{"formula": "TaNb5Te4", "sg": "P4/mmm", "xc": "r2SCAN+rVV10", "ρ_calc [g/cc]": 8.52, "energy above the convex hull of competing phases [meV per atom]": 15, "E_coh [eV/atom]": 5.63, "D(EF) [per eV per atom]": 0.49}
{"formula": "LaNiAsN", "sg": "P4/nmm", "xc": "DFT-r2SCAN", "energy above the convex hull of competing phases [meV per atom]": -28, "D(EF) [per eV per atom]": 0.33}